Computed values

We ran DFT-r2SCAN on orthorhombic Ca3O2 (Cmcm) and found that its volume is 20.2 Å³ per atom.